First-principles data

Task: estimate the PET-OMat-S (machine-learned potential) result for monoclinic PbCd2ZnSe4 (No. 6) (Pm chemical order, 46% hetero-pairs).
Answer: energy relative to the Pm order with 62% unlike pairs -21.18 meV/atom

Task: estimate the HSEsol result for ZrRuCoAl (F-43m) (on the lattice of ZrRuCoGa) (remark: doubtful).
Answer: computed smallest direct gap 0.667 eV

Task: estimate the rVV10 result for trigonal VMo2Se6 (No. 162).
Answer: volume 21.1 Å³/atom

Task: estimate the WC result for rhombohedral BaNa6P (No. 166).
Answer: formation energy -0.02 eV/atom

Q: What does r²SCAN give for hexagonal VPdGa (No. 194) (remark: not the ground state; doubtful)?
A: The density of states within about 0.2 eV of the Fermi level is 1.000 states/eV per atom.

Task: estimate the PET-OMAD-S (machine-learned potential) result for tetragonal LuZn4 (No. 139).
Answer: lowest optical phonon at the zone centre (negative if imaginary) 31.01 cm⁻¹

Q: What does PBEsol+DMFT give for tetragonal Fe5Pt3 (No. 119) (external pressure of 1.5 GPa)?
A: The largest lasting moment of a d shell in the paramagnet is 2.405 μB and the largest instantaneous moment of a d shell is 2.697 μB.

Q: What does r²SCAN+D3(BJ)-ATM give for tetragonal MgF2 ((110)-plane biaxial strain: +2%)?
A: The mean electronic relative permittivity is 1.946 and the long-wavelength refractive index (mean over directions) is 1.395.
When unstrained MgF2 (P42/mnm) is measured, the refractive index is 1.38 (approximate). When unstrained MgF2 (rutile, P42/mnm) is measured, the electronic permittivity is 1.9.

Q: What does optPBE-vdW give for trigonal Hf2TiS6 (No. 162)?
A: The volume is 22.1 Å³/atom.

Task: estimate the BEEF-vdW result for monoclinic FeCu2 (No. 11) (remark: not the ground state).
Answer: density of states within about 0.4 eV of the Fermi level 1.006 states/eV per atom and largest spin moment on one atom 2.493 μB

Q: What does r²SCAN give for monoclinic Sn4Cd3PbSe2Te6 (No. 6) (remark: doubtful: it includes the strain energy of another functional's geometry)?
A: The formation energy is -0.37 eV/atom.

Q: What does SevenNet-0 (machine-learned potential) give for VRu2MoN4 (P-3m1) (remark: without LO-TO splitting)?
A: The highest zone-center phonon is 640 cm-1.